{"formula": "wurtzite GaN", "sg": "P63mc", "case": "interstitial Mo, charge +3, spin 3/2, about Cs symmetry, nucleus: Mo with 6 N at 2.04 to 2.45 Å and 5 Ga at 2.44 to 2.69 Å, part of the defect and with the most spin", "xc": "r2SCAN on HSE06 geometries", "remark": "transition-metal guests' couplings missed their lab check; the orbital term is left out, and may be large", "isotropic ⁹⁵Mo hyperfine coupling a [MHz]": 66.2, "anisotropic ⁹⁵Mo hyperfine constant b (A∥ = a + 2b) [MHz]": -0.99}
{"formula": "beta-Ga2O3", "sg": "C2/m", "case": "Mo on Ga's site, charge 0, spin 3/2, on the Ga site with 6 O at a mean 2.00 Å, about Cs symmetry, nucleus: Mo with 6 O at 2.06 to 2.13 Å, part of the defect and with the most spin", "xc": "hybrid DFT (HSE06)", "remark": "transition-metal guests' couplings missed their lab check; the orbital term is left out, and may be large", "isotropic ⁹⁵Mo hyperfine coupling a [MHz]": 88.4, "anisotropic ⁹⁵Mo hyperfine constant b (A∥ = a + 2b) [MHz]": 1.15}